Calculations on the etch step (*O)SiF3 + HF(g) + H2O(g) → *OH + H2O(g) + SiF4(g) (HF breaking the last Si-O back bond, with H2O as the proton's relay; once the site has reacted with 2 HF) on amorphous SiO$_2$ with a free OH density of 1.4 nm⁻² (scission of the 1.59 Å bond at the Si with starting bonds Si-F 1.56, 1.57, 1.58 Å and Si-O 1.59 Å, in-plane cell area 1.45 nm²) with r2SCAN+rVV10 (remark: one patch of a glass that a learned potential made; one site of one small amorphous model; the saddle covers only a later part of the step; the surface is metastable, as it has a lower form) yield a Si-F distance at the transition state (a bond that the reaction forms) of 1.63 Å, a O-H distance at the transition state (a bond that the reaction forms, shorter of two) of 0.97 Å, a O-H distance at the transition state (a bond that the reaction forms, longer of two) of 1.22 Å, a scissile F–H bond length in the transition structure of 2.09 Å, a scissile O–H bond length in the transition structure of 1.20 Å and a scissile Si–O bond length in the transition structure of 1.81 Å.